According to r²SCAN, a complex of lanthanum substituting for zirconium and titanium substituting for hafnium in HZO (HfZrO<sub>4</sub>) (Pc) (alloy with ordered site occupancies, energetically preferred defect structure taken separately for each charge) (remark: not checked against measurements) has a P<sub>min</sub> (q = -1, E<sub>F</sub> at VBM), lowest principal value of the elastic dipole tensor P<sub>ij</sub> (P > 0 for expansion) of 9.8 eV, an intermediate principal value of the elastic dipole tensor (positive = expansive) for charge state -1, Fermi level at the VBM of 12.8 eV and a maximum eigenvalue of the elastic dipole tensor P<sub>ij</sub> for q = -1 and E<sub>F</sub> = E<sub>VBM</sub> (positive = expansive) of 18.2 eV.
At the HSE06 level, a complex of phosphorus substituting for nitrogen and an interstitial lithium atom in wurtzite gallium nitride (minimum-energy configuration at every charge state) (remark: not checked against measurements) shows a P<sub>min</sub> (q = +1, E<sub>F</sub> at VBM), lowest principal value of the elastic dipole tensor P<sub>ij</sub> (P > 0 for expansion) of 22.4 eV, an intermediate principal value of the elastic dipole tensor (positive = expansive) for charge state +1, Fermi level at the VBM of 23.9 eV and a maximum eigenvalue of the elastic dipole tensor P<sub>ij</sub> for q = +1 and E<sub>F</sub> = E<sub>VBM</sub> (positive = expansive) of 24.5 eV.
At the HSE06 level, N on O's site next to N on O's site in MgO (Fm-3m) (in its lowest form at each charge) (remark: the supercell may bias an open shell's anisotropy; not checked against measurements) shows a P<sub>min</sub> (q = +2, E<sub>F</sub> at VBM), lowest principal value of the elastic dipole tensor P<sub>ij</sub> (P > 0 for expansion) of 6.5 eV, an intermediate principal value of the elastic dipole tensor (positive = expansive) for charge state +2, Fermi level at the VBM of 12.1 eV and a maximum eigenvalue of the elastic dipole tensor P<sub>ij</sub> for q = +2 and E<sub>F</sub> = E<sub>VBM</sub> (positive = expansive) of 26.7 eV.
At the r²SCAN level, a complex of arsenic substituting for silicon and the silicon vacancy in low quartz (silica) (minimum-energy configuration at every charge state) (remark: depends on the cell's size; the supercell may bias an open shell's anisotropy; not checked against measurements) shows a P<sub>min</sub> (q = +1, E<sub>F</sub> at VBM), lowest principal value of the elastic dipole tensor P<sub>ij</sub> (P > 0 for expansion) of -24.2 eV, an intermediate principal value of the elastic dipole tensor (positive = expansive) for charge state +1, Fermi level at the VBM of 2.7 eV and a maximum eigenvalue of the elastic dipole tensor P<sub>ij</sub> for q = +1 and E<sub>F</sub> = E<sub>VBM</sub> (positive = expansive) of 13.9 eV.
At the HSE06 level, a complex of yttrium substituting for zirconium and yttrium substituting for zirconium in baddeleyite (zirconia) (minimum-energy configuration at every charge state) (remark: not checked against measurements) shows a lowest eigenvalue of the elastic dipole tensor in charge state 0 (positive for lattice expansion) of 7.6 eV, an intermediate eigenvalue of the elastic dipole tensor in charge state 0 (positive for lattice expansion) of 17.6 eV and a maximum eigenvalue of the elastic dipole tensor P<sub>ij</sub> for q = 0 (positive = expansive) of 24.5 eV.
According to DD-r2SCAN, C on O's site next to a vacancy of O in θ-Al2O3 (C2/m) (in the lowest form on its migration path) (remark: a rival form or path lies close; not checked against measurements) has a P<sub>min</sub> (q = -2, E<sub>F</sub> at VBM), lowest principal value of the elastic dipole tensor P<sub>ij</sub> (P > 0 for expansion) of 7.2 eV, an intermediate principal value of the elastic dipole tensor (positive = expansive) for charge state -2, Fermi level at the VBM of 9.8 eV and a maximum eigenvalue of the elastic dipole tensor P<sub>ij</sub> for q = -2 and E<sub>F</sub> = E<sub>VBM</sub> (positive = expansive) of 16.3 eV.
According to HSE06, a complex of silicon substituting for yttrium and zirconium substituting for yttrium in bixbyite yttrium oxide (minimum-energy configuration at every charge state) (remark: the pair may not be bound; not checked against measurements) has a P<sub>min</sub> (q = +2, E<sub>F</sub> at VBM), lowest principal value of the elastic dipole tensor P<sub>ij</sub> (P > 0 for expansion) of -20.1 eV, an intermediate principal value of the elastic dipole tensor (positive = expansive) for charge state +2, Fermi level at the VBM of -18.0 eV and a maximum eigenvalue of the elastic dipole tensor P<sub>ij</sub> for q = +2 and E<sub>F</sub> = E<sub>VBM</sub> (positive = expansive) of -13.2 eV.
At the r²SCAN level, a complex of tin substituting for aluminum and the aluminum vacancy in zinc-blende aluminum arsenide (F-43m) (lowest-energy state along the hop path) (remark: a rival form or path lies close; not checked against measurements) shows a P<sub>min</sub> (q = -2, E<sub>F</sub> at VBM), lowest principal value of the elastic dipole tensor P<sub>ij</sub> (P > 0 for expansion) of -1.6 eV, an intermediate principal value of the elastic dipole tensor (positive = expansive) for charge state -2, Fermi level at the VBM of -0.7 eV and a maximum eigenvalue of the elastic dipole tensor P<sub>ij</sub> for q = -2 and E<sub>F</sub> = E<sub>VBM</sub> (positive = expansive) of -0.2 eV.
According to DD-r2SCAN, nickel substituting for indium in zinc-blende indium phosphide (F-43m) (minimum-energy configuration at every charge state) has a P<sub>min</sub> (q = -1, E<sub>F</sub> at VBM), lowest principal value of the elastic dipole tensor P<sub>ij</sub> (P > 0 for expansion) of -8.6 eV, an intermediate principal value of the elastic dipole tensor (positive = expansive) for charge state -1, Fermi level at the VBM of -8.6 eV and a maximum eigenvalue of the elastic dipole tensor P<sub>ij</sub> for q = -1 and E<sub>F</sub> = E<sub>VBM</sub> (positive = expansive) of -5.0 eV.
At the HSE06 level, interstitial Br in CaF2 (Fm-3m) (in the lowest form on its migration path) (remark: not checked against measurements) shows a P<sub>min</sub> (q = +1, E<sub>F</sub> at VBM), lowest principal value of the elastic dipole tensor P<sub>ij</sub> (P > 0 for expansion) of 9.1 eV, an intermediate principal value of the elastic dipole tensor (positive = expansive) for charge state +1, Fermi level at the VBM of 21.3 eV and a maximum eigenvalue of the elastic dipole tensor P<sub>ij</sub> for q = +1 and E<sub>F</sub> = E<sub>VBM</sub> (positive = expansive) of 23.9 eV.
According to HSE06, a complex of aluminum substituting for silicon and boron substituting for silicon in 4H-silicon carbide (minimum-energy configuration at every charge state) (remark: the pair may not be bound; not checked against measurements) has a P<sub>min</sub> (q = -2, E<sub>F</sub> at VBM), lowest principal value of the elastic dipole tensor P<sub>ij</sub> (P > 0 for expansion) of -6.4 eV, an intermediate principal value of the elastic dipole tensor (positive = expansive) for charge state -2, Fermi level at the VBM of -5.4 eV and a maximum eigenvalue of the elastic dipole tensor P<sub>ij</sub> for q = -2 and E<sub>F</sub> = E<sub>VBM</sub> (positive = expansive) of 2.1 eV.
At the r²SCAN level, a complex of beryllium substituting for aluminum and the nitrogen vacancy in wurtzite aluminum nitride (P6<sub>3</sub>mc) (minimum-energy configuration at every charge state) (remark: not checked against measurements) shows a P<sub>min</sub> (q = +2, E<sub>F</sub> at VBM), lowest principal value of the elastic dipole tensor P<sub>ij</sub> (P > 0 for expansion) of -1.9 eV, an intermediate principal value of the elastic dipole tensor (positive = expansive) for charge state +2, Fermi level at the VBM of 1.4 eV and a maximum eigenvalue of the elastic dipole tensor P<sub>ij</sub> for q = +2 and E<sub>F</sub> = E<sub>VBM</sub> (positive = expansive) of 12.4 eV.